{"formula": "titanium", "case": "(112̄0) slab, ~7 Å thick, outermost Ti replaced by Ta", "xc": "GGA-PBEsol", "WF [eV]": 3.88}